DFT results

Task: estimate the ωB97X-D3(BJ) result for the gas-phase proton-transfer reaction Ta(CH3)3Cl2 + CH3OH → Ta(CH3O)(CH3)3Cl + HCl.
Answer: r_Ta–O (new bond in product 1) 1.85 angstrom, Mayer bond order between the newly bonded Ta and O atoms in the first product 1.20, Hirshfeld charge of Ta in the first product 0.71 e, r(H–Cl) for the bond formed in the second product 1.28 angstrom and Mayer's bond order for the new hydrogen-chlorine bond in the second-listed product 0.99

Q: What does ωB97X-D3(BJ) give for the gas-phase proton-transfer reaction TaBr5 + CH3CH2OH → Ta(CH3CH2O)Br4 + HBr?
A: The r_Ta–O (new bond in product 1) is 1.84 angstrom, the Mayer bond order between the newly bonded Ta and O atoms in the first product is 1.29, the Hirshfeld charge of Ta in the first product is 0.55 e, the r(H–Br) for the bond formed in the second product is 1.42 angstrom and the Mayer's bond order for the new hydrogen-bromine bond in the second-listed product is 0.99.